{"formula": "amorphous InGaZnO4", "case": "O atom (bonded to 1 In, 1 Ga and 2 Zn; 2.59 Å from the defect) at an O vacancy holding two H (charge 0; as two H on metals; the missing O was bonded to 2 In, 1 Ga and 1 Zn; nearest metals In at 2.1 Å, Zn at 2.2 Å, Ga at 2.3 Å, In at 2.6 Å and Zn at 3.0 Å)", "xc": "r2SCAN", "remark": "not checked against measurements; a learned potential made the glass; with the core hole its sign may differ", "O 1s binding energy shift in the initial-state approximation, relative to the O mean in the pristine film [eV]": 0.06, "initial-state O 1s core-level shift (CLS) from the same atom's binding energy in the pristine structure [eV]": 0.05}